[r2SCAN+rVV10] reconstructed, initially clean β-Si3N4(0001) slab with 3 Br substituted for each of 4.0 N atoms per nm², reaction N(surface) + 3/2 Br2(g) → 3 Br(surface) + 1/2 N2(g), simulation cell with a 1.50 nm² cross-section parallel to the surface (remark: not checked against measurements; a rebuilt layer, which a real surface needn't reach; its edge-sharing tetrahedra may be unusually reactive): mean reaction energy (from zero up to this coverage) = -3.81 eV
[HSE06 ΔSCF on r2SCAN geometries] amorphous 1:1:2 indium-gallium-zinc oxide, O atom (of those within 4 Å) whose 1s level changes most at an O vacancy holding one H (charge +1) (remark: not checked against measurements; a learned potential made the glass; without the cell's charged background, about 0.2 eV higher per unit of positive charge; some sites include a lasting rearrangement of the glass): core-level O 1s binding-energy shift (relative to its element's mean in the defect-free film, mean over the 5 sites where it's bonded to 1 In, 1 Ga and 2 Zn) = 0.41 eV
[r2SCAN with HSE06 band edges] scandium aluminum nitride (ScAl7N8) in Cm, point defect Pt_Sc, ordered phase of the alloy (remark: a further charge may be stable): lowest stable charge = -3 e
[r2SCAN+rVV10] H-covered Nb(110) at a coverage of 19.6 H atoms/nm², starting from the clean surface, reaction H(g) → H(surface), simulation cell with a 0.92 nm² cross-section parallel to the surface (remark: this method missed its lab check): mean reaction energy (from zero up to this coverage) = -3.23 eV
[harmonic transition-state theory on r2SCAN+rVV10//rev-vdW-DF2] reaction Ni(EtCp)* → Ni(cyclo[C(CHCH3)CHCHCHCH])* + H* on Ni(111) (remark: the same calculation in rev-vdW-DF2 missed its lab check on barriers; an adsorbate's ring lies on the surface, and has nearly left its metal): log10 of the backward rate constant in s⁻¹ (300 °C, per site at unit coverages) = 5.9
[r2SCAN+rVV10] hydroxyl-covered (0001) facet of hexagonal-phase La2O3 (10.0 OH/nm²), gain peak (mostly the O-H stretch of weakly hydrogen-bonded OH bonded to three La) in the infrared difference spectrum (after less before, reacting groups only, field normal to the surface, 20 cm-1 line width) of the step O-H* + SiMe3(NMe2) → O-SiMe3* + HNMe2, cell covering 1.2 square nanometres (remark: not checked against measurements; one of several forms of this termination; the product may have lower forms): infrared intensity gained (per cell, as that of one line of the same height) = 26 km/mol
[r2SCAN+rVV10 on rescaled r2SCAN geometries] TaB2 in P6/mmm, interstitial O, most stable site, O next to 2 B, O taken from H2O with release of H2 (remark: not checked against measurements; the real crystal is probably full of vacancies, unlike this ideal one): solution energy (without zero-point energy) = 3.91 eV, solution energy (with zero-point energy from r2SCAN) = 3.73 eV
[ωB97M-V/SMD//B3LYP-D4] transition state 1 of the Si(GeH3)(OH)2-GeH3 + OH⁻ reaction in water (Si–Ge scission, cluster model of SiGe), 4 further explicit waters, etchant at 1 mol/L, associative path; at this point: Si-O forms: Si-Ge Wiberg bond order (bond to the leaving group) = 0.85, intrinsic atomic orbital charge on the central Si = 1.19 e, intrinsic atomic orbital charge on the leaving Ge = 0.10 e, Si-O Wiberg bond order (forming bond) = 0.17
[DFT-PBEsol] hydroxylated (101) face of α-cristobalite SiO2 with 4.9 OH nm⁻² present as single silanols, band of the bend of OH bonded to Si (mixed with the motion of the slab's own bonds; Si-O stretch of OH bonded to Si; the lower in wavenumber of 2 such; one mode per cell) at the reacting site after the step Mg-O-H* + HfCl4 → Mg-O-HfCl3* + HCl (earlier: MgCp2 binds at O-H and loses Cp as CpH, then H2O replaces the grafted group's Cp with OH, releasing CpH), cell covering 1.6 square nanometres (remark: such values missed their lab check in r2SCAN+rVV10; the product may have lower forms; less sure, as it couples to atoms that were held): harmonic wavenumber = 844 cm-1
[r2SCAN+rVV10//rev-vdW-DF2] RhO(CH2CHCHCH2) on Rh(100) (remark: the same calculation in rev-vdW-DF2 missed its lab check): formation energy (against Rh(s), CH4(g), H2O(g) and H2(g)) = 3.39 eV
[DD-PBE0 on HSE06 geometries] 4H-SiC in P63mc, vanadium on the Si site next to Ga on the Si site, 4H polytype, charge -1, spin 1/2, on the hexagonal site of Si and the quasi-cubic site of Si, about Cs symmetry, nucleus: Si with 4 C at 1.86 to 1.89 Å, 3.1 Å from the atom with the most spin, mean of 4 alike (remark: the isotropic part lacks core polarization): isotropic ²⁹Si hyperfine coupling a = -29.0 MHz, axial ²⁹Si hyperfine coupling b (A∥ = a + 2b) = -1.59 MHz
[DFT (r2SCAN)] zinc sulfide (ZnS) in F-43m, tensile loading in the [100] direction, uniaxial stress state (remark: past the first instability in r2SCAN): transverse strain (perpendicular to the load and to [010], at 47.5% tensile strain) = -8.3 %, transverse strain (perpendicular to the load and to [010], at 50% tensile strain) = -8.5 %, transverse strain (perpendicular to the load and to [010], at 52.5% tensile strain) = -8.7 %, transverse strain (perpendicular to the load and to [010], at 55% tensile strain) = -9.2 %, transverse strain (perpendicular to the load and to [010], at 57.5% tensile strain) = -10.1 %